Computed values

1. a 6-atom Pd cluster on bare TiN(111), ending in Ti, lowest form found, unreacted with the surface: DFT (PBEsol) (remark: the same calculation in r2SCAN+rVV10 missed its lab check; a larger cell may hold a lower, longer shape; the program warned about an electronic state; the slab's magnetism may be an artefact) binding energy per atom relative to isolated adatoms (positive = bound) 0.27 eV
2. 3-atom W cluster on W(110), with half a layer of O in threefold hollows (2×1), lowest form found, including any reaction with the surface: DFT (PBEsol) (remark: the same calculation in r2SCAN+rVV10 missed its lab check; it reacts with the surface, and a lower structure may well be missing) binding energy per atom relative to isolated adatoms (positive = bound) 1.27 eV, energy per atom relative to the bulk metal 1.20 eV, mean adsorption energy per atom relative to free atoms (positive = exothermic) 7.94 eV
3. supported cluster of 2 ruthenium atoms on bare β-Si3N4(0001), lowest form found, unreacted with the surface: rev-vdW-DF2 (remark: the same calculation in r2SCAN+rVV10 missed its lab check; the surface is metastable, as it has a lower form) binding energy per atom relative to isolated adatoms (positive = bound) 0.30 eV, energy to remove one atom from the cluster as an isolated adatom 0.60 eV, energy per atom relative to the bulk metal 1.29 eV, mean adsorption energy per atom relative to free atoms (positive = exothermic) 5.87 eV
4. a 4-atom Au cluster on bare TaC(100), lowest form found, unreacted with the surface: r2SCAN+rVV10 (remark: this method missed its lab check; a larger cell may hold a lower, longer shape) binding energy per atom relative to isolated adatoms (positive = bound) 0.30 eV, energy to remove one atom from the cluster as an isolated adatom 0.65 eV, energy per atom relative to the bulk metal 0.61 eV, mean adsorption energy per atom relative to free atoms (positive = exothermic) 3.21 eV, energy cost of dividing into two surface-bound clusters with 2 and 2 atoms 0.78 eV
5. Ir cluster with 4 atoms on Cu(111), lowest form found, unreacted with the surface: RPBE (remark: the same calculation in r2SCAN+rVV10 missed its lab check; a larger cell may hold a lower, longer shape) binding energy per atom relative to isolated adatoms (positive = bound) 1.28 eV, energy to remove one atom from the cluster as an isolated adatom 2.10 eV, energy per atom relative to the bulk metal 1.66 eV, mean adsorption energy per atom relative to free atoms (positive = exothermic) 4.87 eV, energy cost of dividing into two surface-bound clusters with 2 and 2 atoms 2.37 eV
6. Mo_3 on clean α-MoO3(010), lowest form found, unreacted with the surface: DFT (PBEsol) (remark: the same calculation in r2SCAN+rVV10 missed its lab check; an atom lies within the surface) binding energy per atom relative to isolated adatoms (positive = bound) 0.47 eV, energy to remove one atom from the cluster as an isolated adatom 0.20 eV, energy per atom relative to the bulk metal 0.80 eV, mean adsorption energy per atom relative to free atoms (positive = exothermic) 6.32 eV
7. 3-atom Cu cluster on Ru(0001), with a full layer of H in fcc hollows, lowest form found, unreacted with the surface: RPBE (remark: the same calculation in r2SCAN+rVV10 missed its lab check) binding energy per atom relative to isolated adatoms (positive = bound) 0.37 eV, energy per atom relative to the bulk metal 0.78 eV, mean adsorption energy per atom relative to free atoms (positive = exothermic) 2.26 eV
8. a 3-atom Mo cluster on Mo(110), with half a layer of O in threefold hollows (2×1), lowest form found, including any reaction with the surface: DFT (PBEsol) (remark: the same calculation in r2SCAN+rVV10 missed its lab check; it reacts with the surface, and a lower structure may well be missing) binding energy per atom relative to isolated adatoms (positive = bound) 1.27 eV, energy per atom relative to the bulk metal 0.99 eV, mean adsorption energy per atom relative to free atoms (positive = exothermic) 6.13 eV
9. a 3-atom Ni cluster on monolayer WS2, lowest form found, unreacted with the surface: r2SCAN+rVV10 (remark: this method missed its lab check) binding energy per atom relative to isolated adatoms (positive = bound) 0.11 eV, energy to remove one atom from the cluster as an isolated adatom 0.24 eV, energy per atom relative to the bulk metal 1.75 eV, mean adsorption energy per atom relative to free atoms (positive = exothermic) 3.10 eV
10. Pt_6 on clean α-Al2O3(0001), lowest form found, unreacted with the surface: r2SCAN+rVV10 (remark: this method missed its lab check) binding energy per atom relative to isolated adatoms (positive = bound) 1.93 eV, energy to remove one atom from the cluster as an isolated adatom 2.76 eV, energy per atom relative to the bulk metal 1.73 eV, mean adsorption energy per atom relative to free atoms (positive = exothermic) 4.38 eV, energy cost of dividing into two surface-bound clusters with 4 and 2 atoms 2.88 eV, energy cost of dividing into two surface-bound clusters with 3 and 3 atoms 2.99 eV
11. Ag4 cluster adsorbed on clean GaAs(110), lowest form found, unreacted with the surface: HSE06+D3(BJ)//r2SCAN+rVV10 (remark: the same calculation in r2SCAN+rVV10 missed its lab check; the flat form isn't level) binding energy per atom relative to isolated adatoms (positive = bound) 0.55 eV, mean adsorption energy per atom relative to free atoms (positive = exothermic) 2.30 eV, energy cost of dividing into two surface-bound clusters with 2 and 2 atoms 0.16 eV
12. 2-atom Co nanocluster on NH2- and H-functionalized Si(100)-(2×1) (one of each per dimer, all NH2 along one edge of the row), lowest form found, including any reaction with the surface: DFT (PBEsol) (remark: the same calculation in r2SCAN+rVV10 missed its lab check; an atom lies within the surface; it reacts with the surface, and a lower structure may well be missing) binding energy per atom relative to isolated adatoms (positive = bound) -0.29 eV, energy per atom relative to the bulk metal 0.93 eV, mean adsorption energy per atom relative to free atoms (positive = exothermic) 4.89 eV
13. a 6-atom Cu cluster on α-cristobalite SiO2(101) with 4.9 Cl per nm², lowest form found, unreacted with the surface: HSE06+D3(BJ)//r2SCAN+rVV10 (remark: the same calculation in r2SCAN+rVV10 missed its lab check) binding energy per atom relative to isolated adatoms (positive = bound) 1.57 eV, mean adsorption energy per atom relative to free atoms (positive = exothermic) 1.85 eV
14. a 6-atom Al cluster on Pt(111), lowest form found, unreacted with the surface: RPBE (remark: the same calculation in r2SCAN+rVV10 missed its lab check; rests on an intact structure that is metastable against reacting with the surface) binding energy per atom relative to isolated adatoms (positive = bound) -0.14 eV, energy to remove one atom from the cluster as an isolated adatom -0.27 eV, energy per atom relative to the bulk metal -1.12 eV, mean adsorption energy per atom relative to free atoms (positive = exothermic) 4.28 eV, energy cost of dividing into two surface-bound clusters with 3 and 3 atoms -0.45 eV
15. Pt_5 cluster on bare TaN(100) with a distorted cubic structure of the substrate, lowest form found, unreacted with the surface: r2SCAN+rVV10 (remark: this method missed its lab check; the program warned about an electronic state; the slab's magnetism may be an artefact; a soft, vacancy-free slab, unlike the real crystal) binding energy per atom relative to isolated adatoms (positive = bound) 0.69 eV
16. Co cluster with 4 atoms on Ti(0001), lowest form found, unreacted with the surface: r2SCAN+rVV10 (remark: this method missed its lab check; the slab's magnetism may be an artefact; its magnetic state differs between methods) binding energy per atom relative to isolated adatoms (positive = bound) 0.32 eV, energy to remove one atom from the cluster as an isolated adatom 0.43 eV, mean adsorption energy per atom relative to free atoms (positive = exothermic) 4.47 eV, energy cost of dividing into two surface-bound clusters with 2 and 2 atoms 0.35 eV